DFT results

Compound  Space group  System  Theory  Remark  Electron affinity χ [eV]
(100)-oriented KAlTe2 surface  I4/mcm, No. 140  terminated by Te over KAl, from the bulk band edges  r²SCAN+rVV10  -  3.55
Sr6BiAl(BO3)6  R-3  (10-11) surface, ending in half a plane of AlO2 over O, from the bulk band edges  r²SCAN  -  2.05
(10-14)-oriented SrZr4(PO4)6 surface  R-3, No. 148  terminated by O over ZrO, from the bulk band edges  r²SCAN  -  2.34
HfS3  Cmcm  (130) surface, ending in S over S (out of HfS), Hf (out of HfS), S and S, from the bulk band edges  HSE  -  4.39
(11-1)-oriented V2Te9 surface  C2/c, No. 15  terminated by Te over Te and Te, from the bulk band edges  r²SCAN+rVV10  -  4.22
(110)-oriented Zn3Sb4O6F6 surface  I-43m, No. 217  terminated by F (out of O2F2) over Zn2F2, from the bulk band edges  r²SCAN  -  4.09
(101)-oriented AgAlTeS surface  I2_12_12_1, No. 24  terminated by Te over Al, from the bulk band edges  r²SCAN+rVV10  -  4.20
(11-1)-oriented MnF3 surface  C2/c, No. 15  terminated by F over 2 F, from the bulk band edges  HSE  -  7.06
MgZnTe2  R3m  (11-20) surface, ending in MgZnTe2 over MgZnTe2, from the bulk band edges  HSE  -  3.60
(001)-oriented Cu2CdSiS4 surface  I-42m, No. 121  terminated by half a plane of Cu over 2 S, from the bulk band edges  r²SCAN  -  3.58
witherite (BaCO3)  Pnma, No. 62  (101) slab, terminated by 2 O over BaC, from the bulk band edges  r²SCAN  -  0.35
(0001)-oriented SmSI surface  R-3m, No. 166  terminated by I over Sm, from the bulk band edges  HSE  4f levels left out  3.41
(100)-oriented LiGaCl4 surface  P2_1/c, No. 14  terminated by Cl over Li, from the bulk band edges  HSE  -  2.74
LiBa3Ru2O9  Cmcm  (001) surface, ending in half a plane of Li over BaO3, from the bulk band edges  HSE  -  4.09
inverse trirutile Cr2WO6  P42/mnm  (110) surface, ending in O (out of 3 O) over 2 O (out of 3 O) and Cr4W2O6, from the bulk band edges  r²SCAN+U  -  5.28
(10-10)-oriented AgAsSeO6 surface  P312, No. 149  terminated by Se over 2 O, from the bulk band edges  r²SCAN  -  5.66